We ran DFT (r2SCAN) on PtAl2 (space group Fm-3m) (fluorite-type structure, in tension along [210], other stresses relaxed) and found that its transverse strain along [001] at 1% tensile strain is -0.4 %, its transverse strain along [001] at 2.5% tensile strain is -1.0 %, its transverse strain along [001] at 5% tensile strain is -1.9 % and its transverse strain along [001] at 7.5% tensile strain is -2.8 %.